DFT results

Crystal; System; Theory; Remark; Result
clean Si0.5Ge0.5(001)-2×1, strained to the lattice of Si (−2.0%); reaction Si2H6(g) → Si2H5* + H* (dissociative adsorption) at the two atoms of one dimer (bare Ge and bare Ge), 2.36 nm² cell; r2SCAN+rVV10; one random arrangement of the alloy; "R(Si-Ge) in the transition-state geometry, new bond 2.78 Å; R(H-Ge) in the transition-state geometry, new bond 1.68 Å; R(Si-H) in the transition-state geometry, bond broken 1.76 Å; lower bound on the imaginary frequency of the transition state 207 cm-1"
reaction (MeCp)* → cyclo[C(CH2)CHCHCHCH]* + H* on Rh(111); -; r2SCAN+rVV10//rev-vdW-DF2; "the same calculation in rev-vdW-DF2 missed its lab check; the slab's lower magnetic state isn't used"; reaction barrier measured from the adsorbed reactant 0.34 eV
gaseous Ag(PMe3); name: (trimethylphosphine)silver; ωB97X-D3(BJ); -; ZPVE 3.115 eV
aqueous equilibrium [LaF4(H2O)3]⁻ + F⁻ ⇌ [LaF5]²⁻ + 3 H2O; -; LC-ωPBE-D3(BJ)/SMD//B3LYP-D4 with no outer waters; "the same calculation in ωB97M-V/SMD missed its lab check; the method's mean absolute error on like measurements is 8.8 log units"; log₁₀ K_bind (25 °C) 12.0
bare W(110); ordered monolayer of the carboxylic acid C13H26O2 (R-COOH → RCOO* + ½ H2, R = dodecyl), 3.54 molecules per nm², 1 per cell; rev-vdW-DF2; "not checked against measurements; a carboxylate has bent over, and binds through its carbon too; a packing with broken molecules is lower, so the layer may not last"; "SAM formation energy per molecule vs the unfunctionalized surface and gas-phase precursor (negative if exothermic) -3.24 eV; reaction energy per unit area relative to the uncoated surface and gas-phase molecules (negative = favorable) -11.4 eV/nm²"
In-Ga-Zn oxide (amorphous, 3:1:2 metal atomic ratio); "Ga atom (bonded to 5 O; 3.15 Å from the defect) at an O vacancy (charge +2; the missing O was bonded to 2 In and 1 Ga; nearest metals Ga at 2.4 Å, In at 2.6 Å, Ga at 3.2 Å, In at 3.3 Å and Zn at 3.4 Å)"; r2SCAN; "such values missed their lab check; a learned potential made the glass"; "C_Q(⁷¹Ga) 20.6 MHz; asymmetry ηQ of the quadrupole coupling tensor 0.84"
SiBr2I adsorbed on Si-terminated NbSi2(10-12); -; rev-vdW-DF2; -; "net Bader charge of the adsorbate -0.46 e; adsorption-induced work function change at a coverage of one adsorbate per 1.53 nm² 0.15 eV; highest harmonic wavenumber of the adsorbate 392 cm-1"
glassy Al2SiO5; reaction Al-O + H2O → Al-OH + H-O of one molecule with one Al-O bond, one typical reaction site, bond length 1.87 Å, first shell of the attacked Al: 5 O, of the leaving O: 4 Al at 84°, 123° and 138° to the bond; PBE0-D3(BJ) on r2SCAN+rVV10 geometries; "a learned potential made the glass; the highest of 2 saddles"; theoretical E_LUMO − E_HOMO at Γ for the TS cell 6.54 eV